First-principles data

| compound | space group | system | theory | remark | result |
|---|---|---|---|---|---|
| P + Zr system (two neutral atoms in free space) | - | lowest electronic state found, relative to the separated-atom limit | scalar-relativistic PBE0 | not checked against measurements | interaction energy (1.8 Å apart) -1.055 eV; interaction energy (2 Å apart) -3.464 eV |
| clean (110) surface of NiAl | - | surface Al atom (bonded to 6 Ni and 2 Al, and to 2 F of the adsorbate; 0.2 Å above the adsorbate-free surface's top heavy atom) beside reacted XeF2 (split into Xe (with no bond to the surface) and 2 × F (on Al)), θ = 1.08 nm⁻² | r2SCAN on r2SCAN+rVV10 geometries | other products may be lower | Bader charge of Al (ground state) 1.98 e; Bader charge of Al (with the core hole, counting its charge) 0.98 e |
| the gas-phase reaction MnCp(CO)2(thf) → MnCp(CO)2 + THF | - | thf: tetrahydrofuran | a collision-limit estimate on PBE0-D3(BJ) | not checked against measurements; a ground state's spin is unsure; at the collision or kT/h limit | log10 of an upper bound on the high-pressure rate constant in s⁻¹ (200 °C) 13.0; log10 of an upper bound on the high-pressure rate constant in s⁻¹ (300 °C) 13.1; log10 of an upper bound on the high-pressure rate constant in s⁻¹ (400 °C) 13.1 |
| reaction NH* + O* → OH* + N* on Ir(111) | - | - | rev-vdW-DF2 | this method missed its lab check | activation barrier from the separately adsorbed reactants 1.56 eV |
| silicon (Si) | - | substitutional Cl, charge +2, spin 1/2, about C2v symmetry, nucleus: Si with 3 Si at 2.33 to 2.35 Å and 1 Cl at 2.47 Å, 4.42 Å from the atom with the most spin, mean of 2 alike | PBEsol on HSE06 geometries | another electronic state than HSE06's; the isotropic part lacks core polarization | isotropic ²⁹Si hyperfine coupling a -10.8 MHz; axial ²⁹Si hyperfine coupling b (A∥ = a + 2b) -4.45 MHz |
| S segregant at the coincidence interface between Rh(111) and β-Si3N4(0001) | - | on the most open Rh position, 1 solute per 1.56 nm², 25:3 surface-cell ratio, 30° in-plane rotation, Si3N4 under 2% and 2% strain | r2SCAN meta-GGA | not checked against measurements; an idealized interface, with no sites tried inside the Si3N4 | segregation energy from a substitutional site in bulk Rh (negative if bound) -1.44 eV |
| TaC | Fm-3m | randomly placed N atoms on C sites, 5.8 per 100 lattice sites, or 12% of the C sites | LDA on PBEsol geometries | - | density of states at the Fermi level 0.32 states/(eV atom) |
| low-density amorphous structure of InGaZnO4 at 5.24 grams per cubic centimetre | - | O atom (bonded to 2 Ga and 1 Zn; 2.51 Å from the defect) at interstitial H (charge -1; as a hydroxyl; nearest metals Ga at 2.5 Å, Ga at 2.7 Å, In at 2.7 Å, Ga at 3.3 Å and Zn at 3.3 Å) | r2SCAN meta-GGA | not checked against measurements; a learned potential made the glass; metals trap two of the electrons, and in HSE06 such forms are almost never as stable as charge +1; includes a lasting rearrangement of the glass; without the cell's charged background, about 0.2 eV higher per unit of positive charge; with the core hole its sign may differ | initial-state O 1s binding-energy shift (relative to its element's mean in the defect-free film) -0.27 eV; initial-state O 1s binding-energy shift (relative to the same atom without the defect) -0.52 eV |
| monoclinic hafnia | - | O-site C, at the O site with 3 Hf neighbors (average distance 2.08 Å), spin moment 1 μB in the +1 charge state and 0 μB in the 0 charge state, with the 0 charge state in a metastable structure | HSE06 hybrid DFT | it has rearranged away from the named sites; one charge is never the lowest (negative U); such energies were too low in their lab check | vertical emission energy if radiative (electron capture at charge +1) 0.95 eV; vertical photoionization energy (electron release from charge 0) 3.78 eV |
| alpha-quartz GeO2 | P3121 | interstitial Ti, with the pure elements as reservoirs | r2SCAN with HSE06 band edges | a lower state may be missing; not checked against measurements | formation energy with Fermi level in mid gap -3.67 eV; most stable charge with Fermi level in mid gap 2 e |
| elementary step Al(CH3)2ClI* → Al(CH3)ClI* + CH3* on Al-terminated γ-phase TiAl(110) | - | - | harmonic transition-state theory on rev-vdW-DF2 | this method missed its lab check on barriers | log10 of the forward rate constant in s⁻¹ (200 °C) 0.5; log10 of the forward rate constant in s⁻¹ (300 °C) 2.6; log10 of the forward rate constant in s⁻¹ (400 °C) 4.1; log10 of the backward rate constant in s⁻¹ (300 °C, per site at unit coverages) 0.3 |
| hydroxylated monoclinic ZrO2(-111), with 4.5 bridging OH per nm² | - | surface Zr atom (bonded to 6 O, and to N of the adsorbate; 1.5 Å below the adsorbate-free surface's top heavy atom) beside the adsorbed product of the step O-Zr(NMe2)3* + H2O → O-Zr(NMe2)2(OH)* + HNMe2 (earlier: Zr(NMe2)4 binds at O-H and loses NMe2 as HNMe2), coverage 0.75 per nm² | r2SCAN+rVV10 | the product may have lower forms | shortest bond length Zr-O 2.08 Å; longest bond length Zr-O 2.31 Å; bond length Zr-N (to the adsorbate) 2.43 Å |